| Formula | Symmetry | System | Theory | Result |
|---|---|---|---|---|
| TiSi2 (titanium disilicide) | #70 | random substitution of titanium by cobalt, 11.9 defects per 100 lattice sites, i.e. 36% of the Ti sublattice | r2SCAN on PBEsol geometries | approximate Ti share of the projected DOS at the Fermi level 45 %; approximate Si share of the projected DOS at the Fermi level 18 %; approximate Co share of the projected DOS at the Fermi level 37 % |
| ZrSi2 (zirconium disilicide) | #63 | randomly located oxygen interstitial defects (O_i), concentration of 5.9 per 100 host sites | r2SCAN on PBEsol geometries | approximate Zr share of the projected DOS at the Fermi level 67 %; approximate Si share of the projected DOS at the Fermi level 30 %; approximate O share of the projected DOS at the Fermi level 3 % |